Simulation summary

With AM05, we obtain for monoclinic rubidium barium copper antimonide (Rb19BaCu4Sb8) in Cm (remark: doubtful: the moment doesn't fit the electron count, so bands are partly filled on this k-mesh) a computed widest gap near the Fermi level of 0.615 eV and a computed gap between filled and empty levels of 0.000 eV. With HSE, we obtain for a nanosheet of trigonal tin bismuth selenide (SnBiSe) in P3m1 (2 layers) a computed band gap of 0.00 eV. With HSE, we obtain for the (110) surface plane of monoclinic scandium zirconium oxide (Sc2Zr2O7) in C2/m (5.3 Å film) an electron affinity of 2.44 eV. With MACE-MPA-0 (machine-learned potential), we obtain for neutral O at an interstitial site in rhombohedral SrAsH in R3m (48-atom cell, from the pure elements) a defect formation energy of -2.46 eV. With r²SCAN, we obtain for a neutral Pt vacancy in VPtGa in I4mm (27-atom cell) a density of states within about 0.4 eV of the Fermi level of 0.664 states/eV per atom. With r²SCAN+D4+SOC, we obtain for triclinic intermetallic Ag3Al5 in P1 a density of states within about 0.4 eV of the Fermi level of 0.263 states/eV per atom. With r²SCAN, we obtain for a neutral Ta-site vacancy in orthorhombic intermetallic TaW5Mo2 in Pbam (32-atom cell) a density of states within about 0.4 eV of the Fermi level of 0.541 states/eV per atom. With GGA-PBEsol, we obtain for the cubic intermetallic TiMnIrZn (110) surface in F-43m (8.5 Å film) a work function of 4.62 eV. Calculations on La2YSb3O8I2 in I4mm with GGA-PBEsol yield an energy of formation of -2.31 eV per atom. Calculations on As substituting for Ti (next to 10 Pd and 4 Ti) in Ti3Pd5 in P4/mmm (1 in 12) with r²SCAN yield a substitution energy of 1.52 eV. With HSE, we obtain for triclinic zinc cadmium tin arsenide (ZnCdSn2As4) in P1 a computed band gap of 0.46 eV. With r²SCAN+D3(BJ)-ATM, we obtain for Ge substituting for Al in MgInAlSe4 in I-4 (1 in 8) a substitution energy of 2.84 eV.